Calculations on an O atom (bonded to 2 In and 1 Ga; 3.86 Å from the defect) at interstitial H (charge -1; as a hydroxyl; nearest metals Ga at 2.4 Å, Zn at 2.6 Å, Ga at 2.6 Å, In at 2.7 Å and In at 2.9 Å) in InGaZnO4 (amorphous, quench rate = 3 K/ps) with r²SCAN (remark: not checked against measurements; a learned potential made the glass; metals trap two of the electrons, and in HSE06 such forms are almost never as stable as charge +1; includes a lasting rearrangement of the glass; without the cell's charged background, about 0.2 eV higher per unit of positive charge; with the core hole its sign may differ) yield an initial-state O 1s core-level binding energy shift relative to the O average in the defect-free film of -0.21 eV and an initial-state ΔBE(O 1s) vs. the same atom without the defect of -0.05 eV.